When Al on Si's site next to a vacancy of C in 4H-SiC (P63mc) (4H polytype, charge 0, spin 1/2, on the hexagonal site of C and the quasi-cubic site of Si, about Cs symmetry, nucleus: Si with 3 C at 1.87 to 1.88 Å, with the most spin) is calculated with PBEsol on HSE06 geometries, the net spin on the atom (in its Voronoi cell) is 0.333 electrons.